DFT results

isolated Au adatom at the A-type step (square microfacet) of Cu(111); RPBE; energy change on moving from the terrace to the foot of the step: -0.423 eV
amorphous TiO2 with 4.1×10¹⁴ OH/cm², tricarbonyl(trimethylenemethane)ruthenium adsorbed on a full inhibitor layer of 3-hexyne (bound by hexyne + H* → C6H11*; 2.7 per nm²), less one molecule per cell,, 1.46 nm² cell; optB88-vdW//r2SCAN+rVV10 (remark: not checked against measurements; one patch of a glass that a learned potential made); adsorption energy for molecular (undissociated) adsorption, negative if favourable: -0.90 eV
bare W(110) surface, ordered monolayer of the sulfonic acid C4H10O3S (R-SO3H → RSO3* + ½ H2, R = butyl), 4.04 molecules per nm², 2 per cell; BEEF-vdW on rev-vdW-DF2 geometries (remark: not checked against measurements); average reaction energy per adsorbate (uncoated surface and gas as reference, negative = favourable): -2.30 eV; surface work function prior to functionalisation: 5.07 eV
a free-standing (100) film of 8 cation layers cut from tetragonal (P42/nmc) Hf0.5Zr0.5O2, indexed on a 3.6 × 3.6 × 5.2 Å cell, Hf and Zr in alternate planes, bare; HSE06 on r2SCAN+rVV10 geometries (remark: not checked against measurements; the film left that phase as it relaxed, and what it became depends on the search; the k-mesh can miss a band edge); mean IE of the two faces: 6.67 eV; electron affinity χ (two-surface average): 1.55 eV; computed energy band gap (counting any surface states): 5.12 eV
Si2N2O (Cmc21), Ti on Si's site, charge -1, spin 1/2, about C1 symmetry, nucleus: Si with 1 O at 1.63 Å and 3 N at 1.67 to 1.74 Å, 3.01 Å from the atom with the most spin; PBEsol on HSE06 geometries; integrated spin magnetization in the atom's Voronoi volume: 0.014 electrons
amorphous SiOCN containing 11 atomic percent hydrogen (modeled as Si40O40N18C10H14), reaction Si-N + H2 → Si-H + H-N of one molecule with one Si-N bond, at one 1.73 Å bond picked as typical, with the attacked Si bonded to 2 O, 1 N and 1 C, and the leaving N to 3 Si at angles of 116° and 118° to the bond; r2SCAN on r2SCAN+rVV10 geometries (remark: barely checked against measurements; the glass is a bond-switching model; probably about 0.2 eV too low, to judge by coupled cluster on molecules; the attacked bond doesn't fully break); transition-state energy relative to the gas-phase molecule and pristine glass: 2.74 eV; E_a (from the molecule's lowest state next to the bond): 2.79 eV
TiN(111) slab capped by a complete O plane in place of the next N plane, with one O–H bond per three capping O atoms, C atom (in C6H20N3Sn, which has no bond to the surface; bonded to 3 H and N; one of 6 alike) of reacted Sn(NMe2)4 (split into C6H20N3Sn (with H2 from the slab, with no bond to the surface) and C2H7N (with H from the slab, with no bond to the surface)), coverage 1.08 per nm²; RPBE ΔSCF on r2SCAN+rVV10 geometries (remark: its lab check passed, but had no case like this; an idealized termination; other products may be lower; the hole is probably overscreened in this small cell); C 1s core-electron binding energy (CEBE) from E_F on a scale anchored to one measured line: 286.55 eV
an O vacancy near the interface of amorphous HfO2 on monolayer WS2, 2.1 Å into the amorphous HfO2 from interface 1, total charge +1, reaction: H in the O vacancy → the vacancy + H on a nearby anion; r2SCAN+rVV10 + transition-state theory with a kT/h prefactor (remark: one path at one site in one model; not checked against measurements); log10 of the zero-point-energy-corrected forward reaction frequency in Hz (s⁻¹) at 125 °C: -18.1; log10 of the zero-point-energy-corrected forward reaction frequency in Hz (s⁻¹) at 400 °C: -5.2
MgO (Fm-3m), Zn on Mg's site; DD-RSH-CAM; closest zinc–oxygen distance, charge state +1: 1.99 angstrom; magnitude of the Zn displacement from its lattice site for defect charge +1: 0.15 angstrom; closest zinc–oxygen distance, charge state 0: 2.12 angstrom; magnitude of the Zn displacement from its lattice site for defect charge 0: 0.00 angstrom
α-cristobalite SiO2(101) surface with a single-silanol density of 4.9 nm⁻², reaction Hf-O-H* + ZnEt2 → Hf-O-ZnEt* + C2H6 (next cycle's ligand exchange; following O-H* + HfCl4 → O-HfCl3* + HCl and then O-HfCl3* + H2O → O-HfCl2(OH)* + HCl and then O-HfCl2(OH)* + H2O → O-HfCl(OH)2* + HCl and then O-HfCl(OH)2* + H2O → O-Hf(OH)3* + HCl; the grafted Hf is bonded to one O and one OH of the surface), 1.63 nm² cell; rev-vdW-DF2//r2SCAN+rVV10 (remark: not checked against measurements); adsorption energy before reaction (negative if bound): -0.56 eV; overall reaction energy, from separated reactants to separated products: -1.19 eV; energy of the separated products relative to the separated reactants, at the best site found: -1.26 eV; product-complex energy relative to the separated reactants (products adsorbed, not yet desorbed): -1.41 eV; energy of desorption of the gaseous product: 0.22 eV
a-Al2O3 (7.2 F/nm²), F atom (in F6Mo; bonded to Mo; one of 2 alike) of reacted MoF6 (turned into F6MoO (with O from the slab, on Al)), coverage 0.90 per nm²; r2SCAN ΔSCF on r2SCAN+rVV10 geometries (remark: not checked against measurements; one small patch, and a learned potential made the glass; the surface is metastable, as it has a lower form; other products may be lower; less sure, as electrons probably drifted into a level that the hole pulls down); F 1s binding energy minus that of F bonded to Mo in gaseous MoF6: -1.04 eV; final-state term of ΔBE(F 1s) vs. gas-phase MoF6 (reference F bonded to Mo): -0.98 eV
N vacancy near the interface of Si3N4 on the polar faces of GaN, 6.0 Å into the GaN from interface 2, the N face, (000-1), of GaN against Si3N4, at a site bonded to 4 Ga; HSE06 (remark: one site in one model; this method missed its lab check); vertical trap level above E_V of GaN, charge state +1 → 0: 3.71 eV; E_relax after vertical transition (+1 → 0): 0.68 eV; vertical trap level above E_V of GaN, charge state 0 → +1: 2.21 eV; E_relax after vertical transition (0 → +1): 0.82 eV; mass-weighted distortion ΔQ (+1/0): 3.4 amu^½ Å
Σ9 (111)/(-1-15)[1-10] asymmetric tilt grain boundary in fluorite CoSi2; RPBE (remark: not checked against measurements; may include another fault beside the boundary; a lower structure may exist); work of separation: 2.43 J m⁻²
the reaction C2H2* → CHC* + H* on Si-terminated C54-TiSi2(111); r2SCAN+rVV10//rev-vdW-DF2 (remark: not checked against measurements); ΔE of reaction with adsorbates at infinite separation: 0.71 eV
N3≡Ga• dangling bond near the HfO2/GaN(0001) interface, 0.7 Å into the GaN from interface 1, the Ga face, (0001), of GaN against HfO2, total charge 0, reaction: Ga• + H2 → Ga-H + H; r²SCAN (remark: one path at one site in one model; the released atom ends up bonded, not free; a doubtful saddle; no saddle lies above both ends; not checked against measurements); forward activation energy: 0.82 eV
AlH2F adsorbed on Ir(111); detailed balance with unit sticking on RPBE//rev-vdW-DF2 (remark: the same calculation in rev-vdW-DF2 missed its lab check on binding energies; a bond is so stretched that an adsorbate may be little more than its pieces); log10 of the rate constant for desorption in s⁻¹ at 200 °C: -18.9; log10 of the rate constant for desorption in s⁻¹ at 300 °C: -12.7; log10 of the rate constant for desorption in s⁻¹ at 400 °C: -8.4
the aqueous cleavage of the B-O bond of B(OH)2-OSi(OH)3 (a cluster model of borosilicate glass) by acid hydrolysis with H3O⁺, no further explicit waters, etchant at 1 mol/L, associative path; PBE0-D3(BJ)/SMD//B3LYP-D4 (remark: this method missed its lab check; in ωB97M-V/SMD it lies below a neighboring minimum, so is no barrier from that side; with so few waters the separated reactants lie too high, so the etchant seems too reactive); ΔG_TS2 relative to the free reactants (B-O breaking, T = 25 °C): 49.6 kJ mol⁻¹
SiO adsorbed on Ru(10-11); optB88-vdW//rev-vdW-DF2 (remark: the same calculation in rev-vdW-DF2 missed its lab check on binding energies); Gibbs adsorption energy within the harmonic approximation at 200 °C and 10 Pa: -2.10 eV; Gibbs adsorption energy within the harmonic approximation at 300 °C and 10 Pa: -1.84 eV; Gibbs adsorption energy within the harmonic approximation at 400 °C and 10 Pa: -1.59 eV
electron ionization of gaseous C2F5Br with neutral loss of CF2Br to leave CF3⁺ and 2 free electrons, parent molecule: bromopentafluoroethane; r2SCAN-D4//ωB97X-D3(BJ); reaction threshold energy from thermochemistry at 0 K: 12.69 eV
NH3 on β-Si3N4(0001) with 6.0 Si-H and 6.0 NH per nm², coverage 0.67 per nm², intact; r2SCAN+rVV10; deformation energy of the surface: 0.03 eV; molecular deformation energy on adsorption: 0.00 eV; interaction energy of adsorbate and substrate frozen in their adsorbed geometries: -0.38 eV; nonlocal dispersion component of E_ads: -0.10 eV; ΔZPE of adsorption: 0.04 eV; highest harmonic wavenumber of the adsorbate: 3572 cm^-1
beta-Pt3Nb, r2SCAN structure, axes a < b < c; r²SCAN; average Fermi velocity: 3.79 ×10⁵ m/s
O vacancy with added N near the interface of amorphous HfO2 on monolayer WSe2, 2.0 Å into the amorphous HfO2 from interface 1; r2SCAN+rVV10 (remark: one site in one model; a metastable level in HSE06; includes a wider rearrangement of the stack; the same calculation in HSE06 missed its lab check); E_t − E_V (+1/0, ML WSe2): 0.12 eV
a-Si:H with 10 at.% H (H12Si108 model), reaction Si-Si + H2O → Si-OH + H-Si of one molecule with one Si-Si bond, at one 2.37 Å bond picked as typical, with the attacked Si bonded to 4 Si, and the leaving Si to 4 Si at angles of 90°, 96° and 116° to the bond, in the product; r2SCAN+rVV10 (remark: a learned potential made the glass); q_Bader(attacked Si): 0.71 e; QTAIM charge of the leaving Si atom: 0.93 e; Bader charge of the molecule-derived O: -1.48 e; Bader effective charge of the H atom that undergoes transfer: -0.66 e
the reaction MoBr4(g) + 2 Si2H6(g) → MoSi2(s) + 2 SiBr2(g) + 6 H2(g); ωB97M(2) with measured sublimation enthalpies and rev-vdW-DF2's formation energy of the solid (remark: the same calculation in ωB97M-V missed its lab check); reaction enthalpy ΔH at T = 298 K: -2.14 eV
Os3MgB4 (Cmcm), r2SCAN structure, axes a < c < b; PBEsol; ballistic conductance per unit area across the (111) plane: 0.459 ×10¹⁵ S/m²
amorphous indium gallium zinc oxide with an atomic ratio of In:Ga:Zn = 4:2:3, In atom (bonded to 6 O; 3.85 Å from the defect) at an O vacancy (charge +2; the missing O was bonded to 3 In and 1 Ga; nearest metals In at 2.0 Å, In at 2.4 Å, In at 2.7 Å, Ga at 2.9 Å and In at 3.2 Å); LAK on r2SCAN geometries (remark: such values missed their lab check, which had only other elements; a learned potential made the glass); ¹¹⁵In NMR quadrupolar coupling parameter C_Q: -157 MHz
O-for-Sn substitution in a freestanding monolayer of SnO; r2SCAN+rVV10 (remark: the same atoms are lower as another defect; such values missed their lab check); (-/2-) charge transition level above the VBM: 1.83 eV; (-/2-) charge transition level below the CBM: 1.59 eV; (-1/-2) charge transition level relative to the vacuum level: -4.02 eV
surface decomposition of SiHOH* to SiOH* + H* on the Si termination of Mo5Si3(110); rev-vdW-DF2 (remark: this method missed its lab check; the barrier may be too low, as DFT didn't follow the whole path); activation barrier relative to the adsorbed reactant: 0.51 eV
oxygen-deficient Ga-doped rutile TiO2 (2 Ti-site Ga and 1 O vacancy in 12 f.u.), lowest arrangement found, stress-free, space group Pmm2, the ideal rutile cell's axes a ≤ b; PBEsol (remark: not checked against measurements; its symmetry isn't settled; undoped rutile TiO2 comes out much too soft; includes local shifts around the defects); mean polar off-centring of titanium along the a axis: 0.003 angstrom; average b-axis polar displacement of titanium atoms: 0.003 angstrom; average polar shift of Ti in the c direction: 0.000 angstrom
SiH2N(CH3)2* → N(CH3)2* + SiH2* on Si-terminated Mo3Si(110); harmonic transition-state theory on optB88-vdW//rev-vdW-DF2 (remark: the same calculation in rev-vdW-DF2 missed its lab check on barriers; further bonds break past the saddle); log10 k_f(200 °C) in s⁻¹: 5.3; log10 k_f(300 °C) in s⁻¹: 6.9; log10 k_f(400 °C) in s⁻¹: 8.0; log10(k_rev/s⁻¹) at 300 °C, per site at unit coverages: 8.8
rhombohedral InGaZnO4 (R3m) with Ca substituting for 25% of the Zn (3.1×10²¹ dopants per cm³), crystal with Ga and Zn in separate layers, periodic array of neutral dopants, at the undoped r2SCAN lattice, no spin-orbit coupling; HSE06 on r2SCAN geometries (remark: not checked against measurements); VBM shift upon doping, with host-core alignment: -0.233 eV; Bloch spectral weight of the VB edge: 69 %; Ca character at the top of the valence band: 1.3 %; CBM shift upon doping, with host-core alignment: 0.147 eV; band-unfolding weight of the CBM state: 94 %; Ca character of the CBM: 0.8 %
gaseous TiF, name: titanium monofluoride; r2SCAN-D4//ωB97X-D3(BJ); ionization energy without geometry relaxation: 7.19 eV